First-principles data

r²SCAN predicts that RePb2NaO6(111) surface (space group Pa-3, No. 205) (remark: perhaps lowered by a distortion) has a surface energy of 0.3 J/m2.